- β-SrCN$_2$: PBEsol, of the electrons alone, at long wavelengths refractive index 1.803, birefringence 0.455